First-principles data

optB88-vdW//rev-vdW-DF2 predicts that the Ir(111) surface step HCOOH(a) → CHOH(a) + O(a) (1.9 MeCp/nm² preadsorbed) (1.61 nm² cell) (remark: the same calculation in rev-vdW-DF2 missed its lab check on clean surfaces' barriers) has an activation barrier from the adsorbed reactant of 0.74 eV and a reverse activation barrier from the separately adsorbed products of 0.58 eV.